Calculated properties

| Formula | Space group | Case | Theory | Volume per atom [Å³ per atom] |
|---|---|---|---|---|
| ScGaN2 | P2/m | +2.4% biaxial strain in the (100) plane | PBEsol | 10.6 |
| Al2 Se4 Te1 | I4/m, No. 87 | uniaxially strained by -1% along [110] | PBEsol+D3(BJ) | 23.1 |